According to RPA@r2SCAN, AuGeSb (space group F-43m) has a formation energy of 0.21 eV/atom.